r²SCAN+rVV10, harmonic run on Ba3MgS3Cl2 [P6_3/mcm] finished: lowest Γ-point optical phonon frequency (r2SCAN, negative if imaginary) = 33 1/cm, ω_max(Γ) (r2SCAN, no LO-TO splitting) = 280 1/cm, lowest cell-doubling phonon frequency (r2SCAN, negative if imaginary) = 32 1/cm, frequency of the most unstable phonon mode from r2SCAN (negative, or 0 if all modes are stable) = 0 1/cm, highest frequency in the r²SCAN phonon dispersion = 327 1/cm, mode-averaged phonon frequency ω_avg from the r2SCAN meta-GGA = 152 1/cm
r²SCAN, harmonic run on Cs2Mg2(SO4)3 [P2_13] finished: lowest Γ-point optical phonon frequency (r2SCAN, negative if imaginary) = 56 1/cm, ω_max(Γ) (r2SCAN, no LO-TO splitting) = 1221 1/cm, lowest cell-doubling phonon frequency (r2SCAN, negative if imaginary) = 43 1/cm, frequency of the most unstable phonon mode from r2SCAN (negative, or 0 if all modes are stable) = 0 1/cm, highest frequency in the r²SCAN phonon dispersion = 1234 1/cm, mode-averaged phonon frequency ω_avg from the r2SCAN meta-GGA = 470 1/cm
r²SCAN, harmonic run on BaPd2Si [Pmmn] finished: lowest Γ-point optical phonon frequency (r2SCAN, negative if imaginary) = 49 1/cm, ω_max(Γ) (r2SCAN, no LO-TO splitting) = 300 1/cm, lowest cell-doubling phonon frequency (r2SCAN, negative if imaginary) = 7 1/cm, frequency of the most unstable phonon mode from r2SCAN (negative, or 0 if all modes are stable) = 0 1/cm, highest frequency in the r²SCAN phonon dispersion = 309 1/cm, mode-averaged phonon frequency ω_avg from the r2SCAN meta-GGA = 145 1/cm
r²SCAN, harmonic run on Ac8(AsO3)7(AsO4) [P1] finished: lowest Γ-point optical phonon frequency (r2SCAN, negative if imaginary) = 45 1/cm, ω_max(Γ) (r2SCAN, no LO-TO splitting) = 901 1/cm, lowest cell-doubling phonon frequency (r2SCAN, negative if imaginary) = 29 1/cm, frequency of the most unstable phonon mode from r2SCAN (negative, or 0 if all modes are stable) = 0 1/cm, highest frequency in the r²SCAN phonon dispersion = 909 1/cm, mode-averaged phonon frequency ω_avg from the r2SCAN meta-GGA = 314 1/cm